Computed values

polar orthorhombic (Pca21) HfO2 with Zr on 50% of the cation sites, stress-free, one quasi-random Hf16Zr16O64 cell by r2SCAN+rVV10 -> unit-cell parameter a 5.250 Å, b-axis lattice parameter 5.040 Å, unit-cell edge c 5.063 Å
Na/Ga co-substituted ZnO in the layered hexagonal phase, kept flat, with cation-site fractions of 25% and 25%, respectively, zero pressure, one Zn24Na12Ga12O48 SQS by GGA-PBEsol (remark: not checked against measurements) -> unit-cell parameter a 3.527 Å, unit-cell edge c 4.376 Å
adsorbate-free Cu(111), C atom (bonded to 3 C, and to Cu of the surface) of intact adsorbed benzaldehyde, coverage = 1.14/nm2 by RPBE ΔSCF on r2SCAN+rVV10 geometries (remark: not checked against measurements) -> core-level C 1s binding-energy shift (relative to C bonded to 3 C in gaseous benzaldehyde, after adding the adsorbate-free surface's work function) -1.51 eV
wurtzite AlN alloyed with Ca and Ge at 25% and 25% of the cation sites, respectively, zero pressure, one Al24Ca12Ge12N48 SQS by r²SCAN (remark: not checked against measurements) -> unit-cell parameter a 3.285 Å, unit-cell edge c 5.195 Å
gaseous V(O)Me3, name: trimethyloxovanadium by ωB97M-V//ωB97X-D3(BJ) -> change in cation energy upon geometry optimization from the neutral structure (cation rearranges) -3.09 eV, anion relaxation energy (E_relaxed − E_neutral geometry) -0.51 eV
bare α-quartz SiO2(0001), closed by siloxane bridges, band of the antisymmetric Si-N stretch of N bonded to two C and two Si (mixed with the skeletal bend at Si bonded to N and three O; motion of the slab's own bonds; one mode per cell) at the reacting site after the step Hf(NEtMe)4 → Hf(NEtMe)3* + NEtMe*, in-plane cell area of 1.4 nm² by r2SCAN+rVV10 (remark: not checked against measurements; the product may have lower forms; less sure, as it couples to atoms that were held) -> per-cell infrared absorption intensity for light polarized normal to the surface 2.5 km/mol
monoclinic HfO2 in P21/c, C on O's site next to N on O's site, charge 0, spin 1/2, on the O site with 4 Hf at a mean 2.20 Å and the O site with 3 Hf at a mean 2.08 Å, about C1 symmetry, nucleus: Hf with 6 O at 2.05 to 2.25 Å and 1 N at 2.55 Å, 3.87 Å from the atom with the most spin by HSE (remark: this charge is never the stable one; the isotropic part lacks core polarization) -> Hf-177 isotropic HFCC 11.7 MHz, dipolar ¹⁷⁷Hf hyperfine coupling constant T (A∥ = a_iso + 2T) 1.46 MHz
O-decorated interface (8 O/nm²) between two Si-terminated fluorite NiSi2(111) crystals, bottom to top, close-packed rows parallel, leads twinned by r²SCAN (remark: this method missed its lab check; an idealized interface; the parted faces rebuild) -> smallest work of separation among the possible fracture planes 1.47 J m⁻²